Simulation summary

Within r2SCAN, LaCuSnSe2S in Cmcm is found to have a zz component of the La electric-field-gradient tensor in its principal axis system of -6.80 ×10²¹ V/m², an EFG asymmetry parameter η at the La site of 0.16, an unsigned quadrupole coupling constant (QCC) of La of 33.9 MHz, a La NQR frequency ν_NQR (highest line) of 7.24 MHz, a zz component of the Cu electric-field-gradient tensor in its principal axis system of 1.06 ×10²¹ V/m² and an EFG asymmetry parameter η at the Cu site of 0.71.
Within r2SCAN, Ba2Pd3Cu in R-3m is found to have a zz component of the Ba electric-field-gradient tensor in its principal axis system of 0.45 ×10²¹ V/m², an EFG asymmetry parameter η at the Ba site of 0.00, an unsigned quadrupole coupling constant (QCC) of Ba of 2.60 MHz, a Ba NQR frequency ν_NQR (highest line) of 1.30 MHz, a zz component of the Pd electric-field-gradient tensor in its principal axis system of -13.1 ×10²¹ V/m² and an EFG asymmetry parameter η at the Pd site of 0.58.